DFT results

crystal  symmetry  theory  enthalpy of formation [eV per atom]
ordered Rb₂Se₀.₇₅S₀.₂₅  Pm3̄m  PET-MAD-S 1.6+D3(BJ) (machine-learned potential)  -1.29